Computed values

tetragonal Ba₅SrLa₂In₈ (#139), biaxially strained by -1% in the (100) plane by HSE03 → volume 35.6 A^3/atom
monoclinic RbKAuP (#11) by PBEsol+U → calculated E_gap 0.83 eV
tetragonal Ti₂Mn₂Ir₂GaAl (#115) by PBEsol → formation energy -0.65 eV atom⁻¹
rhombohedral InAl₄As₄Sb (#160) by GFN1-xTB (tight binding) → volume 23.2 A^3/atom